Simulation summary

Q: What does GGA-PBEsol give for TiMoSi₄ [#123]?
A: The shear modulus μ is 132 GPa and the Young's modulus is 318 GPa.

Task: estimate the r2SCAN meta-GGA result for BaNi₃P₇ [#160].
Answer: heat of formation -0.3 eV per atom

Task: estimate the the bands' velocities (r2SCAN, with PBEsol's spin-orbit correction) result for Th2ScH6 [Immm] (spin-orbit: if heavy).
Answer: Drude plasma frequency calculated with r2SCAN 3.30 eV

Q: What does GGA-PBEsol give for a WMo₂Tc₃Al(107) slab [#123]?
A: The surface formation energy is 3.0 J/m².

Task: estimate the r2SCAN+rVV10 result for Ba₂Se₃ [#109].
Answer: ρ 5.36 g/cm³, ΔE vs. competing phases 48 meV per atom and atomization energy per atom 4.41 eV per atom

Q: What does HSE06 hybrid DFT give for ordered Cd₀.₈Zn₀.₂Se [#160]?
A: The calculated Eg^dir is 1.57 eV and the calculated fundamental gap including spin–orbit effects is 1.43 eV.

Task: estimate the HSE06 hybrid DFT result for CuHg₂InTe₄ [#121].
Answer: cell volume per atom 33 A^3/atom

Task: estimate the Boltzmann equation in the hybrid HSE06 result for HgGa2SiAs4 [I-42m] (temperature: 300, grain: 50).
Answer: direction-averaged lattice thermal conductivity κ_lat at 300 K from the HSE06 phonon BTE 8.34 W/(m·K), lowest directional lattice thermal conductivity at 300 K from the Boltzmann transport equation with HSE06 7.50 W/(m·K), κph anisotropy ratio (max/min, 300 K, HSE06-BTE) 1.17, mode-averaged relative phonon linewidth ⟨Γ/ω⟩ (HSE06 + BTE, 300 K) 0.84 %, relative coherence contribution to the lattice thermal conductivity at 300 K (BTE, HSE06) 0.88 % and orientation-averaged phonon thermal conductivity at 300 K for a crystallite size of 50 nm, calculated with the HSE06 hybrid functional 3.1 W/(m·K)

Task: estimate the r2SCAN meta-GGA result for LiMgO [P-3m1].
Answer: heat of formation -1.8 eV per atom

Q: What does r2SCAN meta-GGA give for K₂Ag₂Au [#71]?
A: The ρ(300 K) is 15 μΩ·cm.

Task: estimate the r2SCAN meta-GGA result for Ti5ZnB3N2 [Cmcm].
Answer: ρ 5.29 g/cm³, ΔE vs. competing phases 45 meV per atom, atomization energy per atom 6.04 eV per atom and Fermi-level density of states 0.30 per eV per atom

Q: What does r2SCAN meta-GGA give for MgZn₃Ti₄O₁₂ [#146]?
A: The total magnetic moment per atom is 0.0 μB/atom.

Task: estimate the r2SCAN meta-GGA result for BaTh₂GeNb₂O₁₂ [#15].
Answer: calculated band gap Eg 4.2 eV

Task: estimate the HSE06 hybrid DFT result for Ba₃Ti₃O₆(BO₃)₂ [#189].
Answer: calculated Eg^dir 4.19 eV and calculated fundamental gap including spin–orbit effects 3.75 eV

Task: estimate the r2SCAN meta-GGA result for Pb4Ti3GeO12 [I4mm].
Answer: ρ 7.78 g/cm³, ΔE vs. competing phases 26 meV per atom and atomization energy per atom 5.46 eV per atom

Task: estimate the r2SCAN, of the electrons alone, at long wavelengths result for ZnAl3GeN5 [P21].
Answer: double refraction 0.033 and refractive index (RI) 2.159